When amorphous Ga72Si28 oxide is calculated with r2SCAN with HSE06's shift (remark: a learned potential made the glass), the refractive index at 633 nm is 1.756. We ran r2SCAN with HSE06's shift on amorphous B45N45H10 (mass density 2.559 g cm⁻³) (remark: a learned potential made the glass; this method failed a lab check: refractive index) and found that its refractive index at 633 nm is 2.141. When amorphous B35C30Si20N15 (mass density 2.971 g cm⁻³) is calculated with r2SCAN with HSE06's shift (remark: a learned potential made the glass; this method failed a lab check: refractive index), the refractive index at 633 nm is 2.875. We ran r2SCAN with HSE06's shift on amorphous Si43C32N25 (mass density 2.767 g cm⁻³) (remark: a learned potential made the glass; this method failed a lab check: refractive index) and found that its refractive index at 633 nm is 2.414.